Compound	Space group	Case	Functional	Remark	Result
Ca2AlO4	I4/mmm	Zn substituting for Al (Zn_Al), 1 in 5	r2SCAN	-	substitution energy 6.62 eV
BaCrS2(100)	P4/nmm	6.8 Å film	PBEsol	-	computed bandgap energy 0.00 eV
Hf2ZrFe6Al3	Immm	-	r2SCAN	doubtful: the cells may be in different spin or electronic states, so their differences needn't come from the stated change	atomic volume 14.7 Å3/atom
In5Bi2Te	Fmm2	neutral Te monovacancy (V_Te), 32-atom cell, from the pure elements	PET-OMat-S (machine-learned potential)	-	defect formation enthalpy ΔH_f 1.24 eV
CdHgZn3Se5(100)	Imm2	6.2 Å film	LDA	-	computed smallest direct gap 1.213 eV
ZrTi6Sb6(10-11)	P6/mmm	12.9 Å film	vdW-DF2	-	mean density of states in a window of roughly ±0.2 eV centred on E_F 0.763 states/eV per atom
WIr2Ga	-	(110)-oriented film, about 10 Å thick, with Al for the outermost Ga	PBEsol	-	mean density of states in a window of roughly ±0.2 eV centred on E_F 0.644 states/eV per atom
La5Cu4Zn(101)	P4/mmm	10.6 Å film	HSE06	-	mean density of states in a window of roughly ±0.2 eV centred on E_F 0.677 states/eV per atom